formula; space group; method; result
Na6MnBr8; Fm-3m; r2SCAN+U+rVV10; "n(Mn 3d) per atom summed over filled states 5.2; band center ε_3d − E_VBM of occupied Mn states -3.06 eV; n(Br 4p) per atom summed over filled states 5.7; band center ε_4p − E_VBM of occupied Br states -1.66 eV"
Ba2AgSb3; Fmmm; r2SCAN+rVV10; "n(Ba 5p) per atom summed over filled states 6.0; mean energy of the filled barium 5p states measured from the Fermi level -13.96 eV; n(Ag 4d) per atom summed over filled states 9.8; mean energy of the filled silver 4d states measured from the Fermi level -5.22 eV; n(Sb 5s) per atom summed over filled states 1.8; mean energy of the filled antimony 5s states measured from the Fermi level -9.30 eV"
orthorhombic CuCdVO4; Cmcm; r2SCAN; "n(O 2p) per atom summed over filled states 5.0; band center ε_2p − E_VBM of occupied O states -4.70 eV"
monoclinic Pb3SnBr6Cl2; C2/m; r2SCAN+rVV10; "n(Br 4p) per atom summed over filled states 5.4; band center ε_4p − E_VBM of occupied Br states -2.27 eV; n(Cl 3p) per atom summed over filled states 5.5; band center ε_3p − E_VBM of occupied Cl states -2.69 eV"
triclinic SnSeCl; P-1; r2SCAN+rVV10; "n(Sn 5s) per atom summed over filled states 1.6; band center ε_5s − E_VBM of occupied Sn states -6.20 eV; n(Sn 5p) per atom summed over filled states 1.7; n(Se 4p) per atom summed over filled states 4.4; band center ε_4p − E_VBM of occupied Se states -2.33 eV; n(Cl 3p) per atom summed over filled states 5.4"
tetragonal VGe2; I4/mmm; r2SCAN; "n(V 3d) per atom summed over filled states 4.1; mean energy of the filled vanadium 3d states measured from the Fermi level -1.41 eV; n(Ge 4s) per atom summed over filled states 1.4; mean energy of the filled germanium 4s states measured from the Fermi level -8.29 eV; n(Ge 4p) per atom summed over filled states 2.7; mean energy of the filled germanium 4p states measured from the Fermi level -3.89 eV"
KSr2TaO5; Immm; r2SCAN; "n(K 3p) per atom summed over filled states 6.0; band center ε_3p − E_VBM of occupied K states -12.40 eV; n(Ta 5d) per atom summed over filled states 2.4; band center ε_5d − E_VBM of occupied Ta states -3.30 eV; n(O 2p) per atom summed over filled states 5.1; band center ε_2p − E_VBM of occupied O states -1.74 eV"
monoclinic Rb3K4AgCl8; C2/m; r2SCAN+rVV10; "n(Rb 4p) per atom summed over filled states 6.0; band center ε_4p − E_VBM of occupied Rb states -9.09 eV; n(K 3p) per atom summed over filled states 6.0; band center ε_3p − E_VBM of occupied K states -11.89 eV; n(Ag 4d) per atom summed over filled states 10; band center ε_4d − E_VBM of occupied Ag states -1.29 eV"
tetragonal Ni9Zn2Ga; P4/mmm; r2SCAN; "n(Ga 4p) per atom summed over filled states 2.6; mean energy of the filled gallium 4p states measured from the Fermi level -4.35 eV"
tetragonal LaCo4Ge2; P4_2/mnm; r2SCAN; "n(La 5d) per atom summed over filled states 2.5; mean energy of the filled lanthanum 5d states measured from the Fermi level -2.81 eV; n(La 4f) per atom summed over filled states 0.2; mean energy of the filled lanthanum 4f states measured from the Fermi level -1.85 eV; n(Co 3d) per atom summed over filled states 7.8; mean energy of the filled cobalt 3d states measured from the Fermi level -2.39 eV"
triclinic C6H4CuN5; P-1; r2SCAN+rVV10; "n(H 1s) per atom summed over filled states 0.6; band center ε_1s − E_VBM of occupied H states -7.09 eV"
trigonal Sr3YFe2O9; P-3m1; r2SCAN+U; "n(Y 4d) per atom summed over filled states 1.4; mean energy of the filled yttrium 4d states measured from the Fermi level -3.11 eV; n(Fe 3d) per atom summed over filled states 5.6; mean energy of the filled iron 3d states measured from the Fermi level -5.91 eV; n(O 2p) per atom summed over filled states 5.0; mean energy of the filled oxygen 2p states measured from the Fermi level -2.42 eV"
orthorhombic YMg4Zn2; Cmmm; r2SCAN; "n(Y 4d) per atom summed over filled states 2.7; mean energy of the filled yttrium 4d states measured from the Fermi level -1.59 eV; n(Zn 3d) per atom summed over filled states 10; mean energy of the filled zinc 3d states measured from the Fermi level -7.35 eV"
tetragonal Zr9In2Sn; P4/mmm; r2SCAN; "n(Zr 4d) per atom summed over filled states 3.1; mean energy of the filled zirconium 4d states measured from the Fermi level -1.50 eV; n(In 5s) per atom summed over filled states 1.1; mean energy of the filled indium 5s states measured from the Fermi level -6.34 eV; n(In 5p) per atom summed over filled states 2.5; mean energy of the filled indium 5p states measured from the Fermi level -2.37 eV"
monoclinic RbTl2MoF6; P2_1/c; r2SCAN+U; "n(Rb 4p) per atom summed over filled states 5.9; band center ε_4p − E_VBM of occupied Rb states -9.71 eV; n(Tl 6s) per atom summed over filled states 1.9; band center ε_6s − E_VBM of occupied Tl states -3.55 eV; n(Tl 6p) per atom summed over filled states 0.4; band center ε_6p − E_VBM of occupied Tl states -4.22 eV"
monoclinic La8Zn2Si; C2/m; r2SCAN; "n(Si 3p) per atom summed over filled states 2.8; mean energy of the filled silicon 3p states measured from the Fermi level -2.10 eV"
tetragonal La2PdPt4Zn3; P-4m2; r2SCAN; "n(La 5d) per atom summed over filled states 2.2; mean energy of the filled lanthanum 5d states measured from the Fermi level -3.03 eV; n(La 4f) per atom summed over filled states 0.2; mean energy of the filled lanthanum 4f states measured from the Fermi level -2.30 eV; n(Pd 4d) per atom summed over filled states 9.4; mean energy of the filled palladium 4d states measured from the Fermi level -2.73 eV"
Hf5AlSn2; I4/mcm; r2SCAN; "n(Hf 5d) per atom summed over filled states 3.1; mean energy of the filled hafnium 5d states measured from the Fermi level -1.65 eV; n(Al 3p) per atom summed over filled states 2.4; mean energy of the filled aluminum 3p states measured from the Fermi level -2.51 eV; n(Sn 5s) per atom summed over filled states 1.2; mean energy of the filled tin 5s states measured from the Fermi level -8.08 eV"
triclinic C10H11NO4; P-1; r2SCAN+rVV10; "n(C 2p) per atom summed over filled states 2.8; band center ε_2p − E_VBM of occupied C states -3.87 eV; n(H 1s) per atom summed over filled states 0.7; band center ε_1s − E_VBM of occupied H states -4.43 eV; n(O 2p) per atom summed over filled states 4.4; band center ε_2p − E_VBM of occupied O states -2.87 eV"
triclinic In5Ga2; P-1; r2SCAN; "n(Ga 4p) per atom summed over filled states 2.1; mean energy of the filled gallium 4p states measured from the Fermi level -3.57 eV"
Sc8GaS4; I4/m; r2SCAN; "n(S 3p) per atom summed over filled states 4.7; mean energy of the filled sulfur 3p states measured from the Fermi level -5.25 eV"
triclinic Bi2FePd3O8; P-1; r2SCAN+U; "n(Pd 4d) per atom summed over filled states 8.4; mean energy of the filled palladium 4d states measured from the Fermi level -2.87 eV; n(O 2p) per atom summed over filled states 5.0; mean energy of the filled oxygen 2p states measured from the Fermi level -3.73 eV"
hexagonal La6CuSn2; P-62m; r2SCAN; "n(La 5d) per atom summed over filled states 2.3; mean energy of the filled lanthanum 5d states measured from the Fermi level -1.41 eV; n(La 4f) per atom summed over filled states 0.1; mean energy of the filled lanthanum 4f states measured from the Fermi level -1.10 eV; n(Cu 3d) per atom summed over filled states 9.6; mean energy of the filled copper 3d states measured from the Fermi level -3.17 eV"
monoclinic Sc8FeGa2; C2/m; r2SCAN; "n(Sc 3d) per atom summed over filled states 1.9; mean energy of the filled scandium 3d states measured from the Fermi level -1.37 eV; n(Fe 3d) per atom summed over filled states 7.0; mean energy of the filled iron 3d states measured from the Fermi level -1.65 eV; n(Ga 4s) per atom summed over filled states 1.3; mean energy of the filled gallium 4s states measured from the Fermi level -6.60 eV"